r²SCAN run on Ta6Nb2CN3 (space group P2/m), neutral Ta vacancy (site 3 of 3), 24-atom cell finished: avg. 1NN radial relaxation around the defect (+ outward, − inward) = 0.036 Å, largest displacement magnitude among host-lattice atoms = 0.081 Å
HSE run on Cd4Zn2S5Se (space group P3m1), neutral Cd vacancy (site 4 of 4), 36-atom cell (remark: doubtful: the moment doesn't fit the electron count, so bands are partly filled on this k-mesh) finished: calculated largest gap near EF = 1.705 eV, calculated ε(lowest unoccupied) − ε(highest occupied) = 0.000 eV, net μ_spin per cell = 1 Bohr magnetons, maximum site-projected spin moment = 0.194 Bohr magnetons
HSE run on tetragonal Cd2HgS2Te (space group I-4m2, No. 119), Au replacing Cd, 1 in every 10 substituted finished: calculated largest gap near EF = 0.425 eV, calculated ε(lowest unoccupied) − ε(highest occupied) = 0.425 eV, net μ_spin per cell = 1 Bohr magnetons, maximum site-projected spin moment = 0.198 Bohr magnetons
HSEsol run on V3WRu2, film with its surfaces parallel to the (010) planes, ~13 Å thick ({110} of the parent cubic lattice), outermost Ru replaced by Co finished: calculated E_gap = 0.00 eV
HSE run on (0001)-oriented hexagonal CaO surface (space group P63/mmc, No. 194), thickness t = 9.5 Å finished: mean distance to the closest neighbouring atom = 2.300 Å, film thickness (nucleus to nucleus) = 7.090 Å, minimum atomic pair distance r_min = 2.300 Å
SevenNet-l3i5 (machine-learned potential) run on rhombohedral CsAcS2 (space group R-3m, No. 166) finished: atomic volume = 35.6 Å³ per atom
GGA-PBEsol run on Ta2Nb2Ru (space group I4/mmm), (101) surface, 9.4 Å film finished: γ_surf = 3.03 J/m²
LDA run on GaAlN2 (space group Pca21), (100) surface, 10.9 Å film (remark: doubtful: it includes the strain energy of another functional's geometry) finished: γ_surf = 2.16 J/m²
GGA-PBEsol run on monoclinic YMoN3 (space group C2/c, No. 15) finished: E_f = -1.00 eV/atom
r²SCAN+D3(BJ)+SOC run on tetragonal TaNb3Zn4 (space group I4mm, No. 107) finished: atomic volume = 16.3 Å³ per atom
r²SCAN+SOC run on monoclinic CaYO4 (space group Cm, No. 8), P replacing O (site 2 of 4), doped with 25% phosphorus finished: electronic density of states near the Fermi level (within about 0.4 eV) = 0.255 states/eV per atom
r²SCAN run on orthorhombic Ba2P (space group Cmce, No. 64), Cs replacing Ba, 1 in every 16 substituted (remark: doubtful: the cells may differ in a second way, such as a distortion that only some of them made, so their differences needn't come from the stated change) finished: electronic density of states near the Fermi level (within about 0.4 eV) = 0.507 states/eV per atom
r²SCAN run on FeCoPd2P2 (space group P-4m2) finished: bulk modulus B0 = 192 GPa
WC run on rhombohedral Ni3Au3Te8 (space group R-3m, No. 166), Cu replacing Au (6-fold site), 1 in every 6 substituted finished: electronic density of states near the Fermi level (within about 0.4 eV) = 0.646 states/eV per atom
GGA-PBEsol run on Hf7ZrN8 (space group P-1), neutral N vacancy (site 1 of 4), 32-atom cell, from the pure elements finished: formation energy E_f = 3.28 eV
SOGGA run on monoclinic CaCoF5 (space group C2/c, No. 15), neutral F vacancy (site 3 of 3), supercell size: 28 atoms (remark: not the ground state; doubtful) finished: calculated largest gap near EF = 0.532 eV
r²SCAN run on hexagonal Mg14InBi (space group P-6m2, No. 187), neutral He interstitial defect, supercell size: 48 atoms finished: electronic density of states near the Fermi level (within about 0.4 eV) = 0.376 states/eV per atom
PET-OMAD-S (machine-learned potential) run on trigonal TiNbAlC (space group P-3m1, No. 164), neutral Nb vacancy, 32-site supercell, all Δμ = 0 relative to the elemental phases finished: formation energy E_f = 4.06 eV
HSE12s run on half-Heusler ErPdBi finished: maximum site-projected spin moment = 2.999 Bohr magnetons
r²SCAN run on GeP, As replacing P in a sheet, 1 in every 18 substituted finished: electron affinity = 4.38 eV
r²SCAN run on tetragonal Sr3PbTe4 (space group P4/mmm, No. 123), neutral Pb vacancy, 32-site supercell, all Δμ = 0 relative to the elemental phases finished: formation energy E_f = 2.82 eV
GGA-PBEsol run on (110)-oriented tetragonal Pb3SnSe4 surface (space group P4/mmm, No. 123), thickness t = 9.1 Å finished: electron affinity = 3.82 eV
GGA-PBEsol run on Y5Ru4Ga (space group P4/mmm), (110) surface, 9.6 Å film finished: calculated E_gap = 0.00 eV
HSE run on (101)-oriented tetragonal TaCu surface (space group P4/nmm, No. 129), thickness t = 10.4 Å finished: electronic density of states near the Fermi level (within about 0.2 eV) = 0.620 states/eV per atom